Simulation summary

Task: estimate the r2SCAN+rVV10//rev-vdW-DF2 result for the reaction Rh(MeCp)(chd)* → Rh(cyclo[C(CH2)CHCHCHCH])(chd)* + H* on Rh(111) precovered with 1.3 (MeCp) per nm² (1.57 nm² cell, chd: 1,3-cyclohexadiene) (remark: the same calculation in rev-vdW-DF2 missed its lab check on clean surfaces' barriers; any barrier to entering the layer is left out; the slab's lower magnetic state isn't used).
Answer: TS energy vs. gas-phase reactant -0.97 eV